HfTe (P4/nmm, No. 129) was studied in r²SCAN+rVV10, where its volume equals 24.7 A^3/atom.
Within Boltzmann equation in the hybrid HSE06, Ba2Ta2O7 (Cmcm) is found to have a ratio of coherences' conductivity κ_C to total lattice thermal conductivity at 300 K (Boltzmann equation, HSE06) of 15.27 %, an average phonon broadening relative to mode frequency at 300 K from the BTE with the HSE06 hybrid functional of 3.22 %, an average lattice thermal conductivity at 300 K from the Boltzmann transport equation (HSE06) of 3.36 W m-1 K-1 and an average lattice thermal conductivity at 300 K for a grain size of 20 nm (HSE06) of 2.2 W m-1 K-1.
Within r²SCAN, Ti₃Mg₆O₅N₄ (P3̄m1, No. 164) is found to have a reflectance difference between polarizations at 555 nm of 2 points.
The (01-13) surface of Ba2Pd (P-3m1) was studied in r²SCAN, where its surface formation energy equals 0.34 J/m².
niobium(IV) iodide (NbI₄) (Cmc2₁, No. 36) was studied in r²SCAN+D4, where its ρ equals 5.30 g/cm^3 and its E_compound − E_competing phases equals 6 meV/atom. Measurements on it find a density of 5.6 g/cm³ (orthorhombic, 298 K).
MgAgLuTe₃ (P6₃mc, No. 186) (temperature: 600, bands: hse06, carriers: electrons, doping: 19) was studied in AMSET without the carriers' screening of phonons (r²SCAN's bands fitted to HSE06's, with spin-orbit coupling), where its n-type Seebeck coefficient S (10¹⁹ cm⁻³, 600 K, AMSET) equals -480 μV K⁻¹, its AMSET-calculated power factor (PF) at 600 K, maximised over electron concentration equals 20.1 μW/(cm K²), its (S²σ)_max along the best-performing axis (n-type, T = 600 K, AMSET) equals 30.0 μW/(cm K²), its thermoelectric power factor (PF) anisotropy ratio, best/worst axis, with electron doping optimised for the best axis (AMSET, T = 600 K) equals 166.2 and its zT_max (n-type, 600 K, assumed κ_lat) equals 0.80.
CeCmO₄ (P4/nmm, No. 129) was studied in Boltzmann equation in r²SCAN (remark: without scattering by electrons or spins), where its ratio of largest to smallest principal lattice thermal conductivity at 300 K from the phonon Boltzmann equation at the r²SCAN level equals 1.28, its worst-direction phonon thermal conductivity k_ph at 300 K (Boltzmann transport, r2SCAN) equals 8.40 W m-1 K-1 and its r²SCAN-calculated mean κ_ph at 300 K equals 10.0 W m-1 K-1.
MgAs₄ (P4₁2₁2, No. 92) was studied in r²SCAN+rVV10, where its magnetic moment equals 0.00 Bohr magnetons per atom.
ZnV4O11 (C2/m) was studied in r²SCAN, where its shear modulus equals 48 GPa and its E-modulus equals 119 GPa.
Within r²SCAN+rVV10, CdCu₂GeTe₄ (I4̄2m, No. 121) is found to have a volume of 28.2 A^3/atom.
Within r²SCAN's bands fitted to HSE06's (with spin-orbit coupling), PtTiSi (F4̄3m, No. 216) (temperature: 300, bands: hse06, carriers: holes, doping: 19) is found to have a band gap used in the calculation (HSE06 with spin-orbit coupling) of 1.55 eV.
Within phonons alone in r²SCAN, at 300 K, Be₂Cu (Fd3̄m, No. 227) (spin-orbit: if heavy) is found to have a ρ_ph(300 K) of 4.77 μΩ·cm and an electron λ_mfp (300 K, r2SCAN, any SOC correction applied) of 30.2 nm.
NiSb₂O₄ (P4₂/mbc, No. 135) was studied in r²SCAN+U, where its shear modulus equals 22 GPa and its E-modulus equals 59 GPa.
RbHgAlSe3 (P21/c) was studied in r²SCAN, where its formation energy from the elements equals -0.96 eV atom⁻¹.
Within r²SCAN, Pt₃Os₉CaSr₂Sb₃₆ (P3̄, No. 147) (temperature: 300) is found to have a 4-phonon to total scattering rate ratio τ_4ph⁻¹/τ_tot⁻¹ for heat-carrying modes at 300 K (r2SCAN) of 22 % and a mean free path above which phonons carry half of the heat at 300 K (Boltzmann transport, r²SCAN) of 6.6 nm.
Within PBE0, TiGaAcSrO₆ (P2₁/m, No. 11) is found to have a magnetic moment of 0.00 Bohr magnetons per atom.